| Formula | Space group | Case | Functional | Remark | E_vac − EF [eV] |
|---|---|---|---|---|---|
| Ir2Si | Pnma | (001)-oriented surface, 15.3 Å thick layer | r2SCAN+SOC | - | 5.07 |
| NiAs-type niobium(II) sulfide | - | (11-20)-oriented surface, 9.8 Å thick layer | r2SCAN | - | 3.94 |
| Ti4Mo | I4/m | (101) surface, 8.7 Å film | HSE06 | - | 3.67 |
| Au5Ag | Cmmm | (010)-oriented surface, 12.4 Å thick layer | r2SCAN+D3(BJ) | doubtful | 4.97 |
| titanium monoaluminide (TiAl) | Pmma | (010)-oriented surface, 9.7 Å thick layer | mBEEF | - | 4.15 |
| Sr2Ag2Ge | C2/c | (010)-oriented surface, 11.9 Å thick layer | rev-vdW-DF2 | - | 3.02 |
| TiPtPdAu | I-4m2 | (100)-oriented surface, 7.9 Å thick layer | r2SCAN | - | 4.70 |
| FeIrGa | P-62m | (10-10)-oriented surface, 4.1 Å thick layer | PBEsol+SOC | - | 4.87 |